DFT results

| formula | method | remark | result |
|---|---|---|---|
| amorphous Si23W77 alloy | r²SCAN | a learned potential made the glass | material density 15.96 g/cm3; mean coordination number 12.5; average nearest-neighbor bond length 2.813 Å; ΔEf 0.184 eV per atom |
| amorphous B20Co13Fe55Ni12 alloy | r²SCAN | a learned potential made the glass | material density 7.633 g/cm3; mean coordination number 12.1; average nearest-neighbor bond length 2.451 Å; ΔEf 0.0112 eV per atom |
| a-SiO2-MgO-BaO (32 mol% MgO and 12 mol% BaO, balance SiO2) | r2SCAN+rVV10 | a learned potential made the glass | material density 3.083 g/cm3; elastic modulus (E) 74.9 GPa; mean number of nearest neighbours around a cation 4.69; average nearest-neighbor bond length 2.005 Å; ΔEf -3.04 eV per atom |
| a-HfO2-Ta2O5-TiO2-Nb2O5 (17.2 mol% TiO2, 15.3 mol% Ta2O5 and 7.4 mol% Nb2O5, balance HfO2) | r2SCAN+rVV10 | a learned potential made the glass | material density 7.634 g/cm3; elastic modulus (E) 112 GPa; mean number of nearest neighbours around a cation 6.15; average nearest-neighbor bond length 2.045 Å; ΔEf -3.36 eV per atom |
| a-Al2O3-SiO2-Sc2O3 (37 mol% Al2O3 and 11.1 mol% Sc2O3, balance SiO2) | a learned potential | - | mass density ρm 2.780 g/cm3; atomic number density 78.75 atoms/nm³; mean cation co-ordination number 4.457 |
| a-SiO2-CaO-Al2O3 (28.7 mol% CaO and 2.6 mol% Al2O3, balance SiO2) | r2SCAN+rVV10 | a learned potential made the glass | material density 2.591 g/cm3; elastic modulus (E) 66.9 GPa; mean number of nearest neighbours around a cation 4.56; average nearest-neighbor bond length 1.918 Å; ΔEf -3.10 eV per atom |
| amorphous Al79Zr21 oxynitride with 25% N | r2SCAN+rVV10 | a learned potential made the glass | material density 3.825 g/cm3; elastic modulus (E) 177 GPa; mean number of nearest neighbours around a cation 4.81; average nearest-neighbor bond length 1.924 Å; ΔEf -2.80 eV per atom |
| a-Ta2O5-SrO-HfO2 (35.4 mol% HfO2 and 22 mol% Ta2O5, balance SrO) | r2SCAN+rVV10 | a learned potential made the glass | material density 7.028 g/cm3; elastic modulus (E) 79.7 GPa; mean number of nearest neighbours around a cation 6.16; average nearest-neighbor bond length 2.239 Å; ΔEf -3.37 eV per atom |
| a-As37S63 | r2SCAN+rVV10 | a learned potential made the glass | material density 3.017 g/cm3; elastic modulus (E) 13.5 GPa; mean coordination number 2.37; average nearest-neighbor bond length 2.270 Å; ΔEf -0.0556 eV per atom |
| amorphous B21Co68Si11 alloy | r²SCAN | a learned potential made the glass | material density 7.775 g/cm3; mean coordination number 11.9; average nearest-neighbor bond length 2.393 Å; ΔEf -0.0585 eV per atom |
| a-In2O3-ZnO-SiO2 (39.9 mol% In2O3 and 7 mol% SiO2, balance ZnO) | r2SCAN+rVV10 | a learned potential made the glass | material density 6.310 g/cm3; elastic modulus (E) 104 GPa; mean number of nearest neighbours around a cation 5.01; average nearest-neighbor bond length 2.081 Å; ΔEf -1.77 eV per atom |
| a-Si0.2Te0.3Se0.5 | r2SCAN+rVV10 | a learned potential made the glass | material density 4.237 g/cm3; elastic modulus (E) 13.9 GPa; mean coordination number 2.44; average nearest-neighbor bond length 2.430 Å; ΔEf -0.195 eV per atom |
| a-ZrO2-HfO2-Al2O3 (35.5 mol% HfO2 and 7.5 mol% Al2O3, balance ZrO2) | r2SCAN+rVV10 | a learned potential made the glass | material density 6.600 g/cm3; elastic modulus (E) 143 GPa; mean number of nearest neighbours around a cation 6.30; average nearest-neighbor bond length 2.093 Å; ΔEf -3.63 eV per atom |
| amorphous Ge39Te61 | r2SCAN+rVV10 | a learned potential made the glass | material density 5.524 g/cm3; elastic modulus (E) 26.4 GPa; average nearest-neighbor bond length 2.708 Å; ΔEf 0.0580 eV per atom |
| amorphous Y2O3/Al2O3-doped SiO2 (10.7 mol% Y2O3 and 8.3 mol% Al2O3) | a learned potential | - | mass density ρm 2.790 g/cm3; atomic number density 69.86 atoms/nm³; mean cation co-ordination number 4.434 |
| amorphous Mg52Si38Ta10 oxynitride with 40% N | a learned potential | - | mass density ρm 3.656 g/cm3; atomic number density 82.39 atoms/nm³; mean cation co-ordination number 4.51 |